Computed values

HISS gives N1 Ti2 Zn1 (C2/m) a mean atomic volume of 12.8 Å3/atom.